Calculated properties

Formula & Case & Method & Result \\
\hline
GaN (wurtzite), Sr content 12.5% and Sn content 12.5% of cation sites & unstressed, one Ga$_{36}$Sr$_{6}$Sn$_{6}$N$_{48}$ SQS, uniform polarity inversion across the flat-layer hexagonal state & r2SCAN+rVV10 & V/N$_{cation}$ at the transition state 25.01 Å³; transition-state c/a ratio 1.389; computed E$_{g}$ (at the transition state) 0.65 eV \\
cubic rocksalt (B1) AlN with beryllium and zirconium substituting 4.17% and 4.17% of the cations, respectively & fully relaxed Al$_{44}$Be$_{2}$Zr$_{2}$N$_{48}$ supercell, one special quasi-random structure & r2SCAN+rVV10 & cell volume per cation 16.83 Å³ \\
Mg-substituted polar orthorhombic Hf$_{0.5}$Zr$_{0.5}$O$_{2}$ with Mg on 3.12% of cation sites and 1.56% of the O sites vacant to compensate it & (001) film, +1% biaxial strain, Zr$_{16}$Hf$_{15}$MgO$_{63}$ SQS cell, homogeneous polarization switching with polar and spacer layers interchanged & r2SCAN+rVV10 & V/N$_{cation}$ at the transition state 34.22 Å³; computed E$_{g}$ (at the transition state) 4.04 eV \\
cubic rocksalt (B1) AlN with magnesium and tungsten substituting 12.5% and 4.17% of the cations, respectively & fully relaxed Al$_{40}$Mg$_{6}$W$_{2}$N$_{48}$ supercell, one special quasi-random structure & r2SCAN+rVV10 & cell volume per cation 17.08 Å³ \\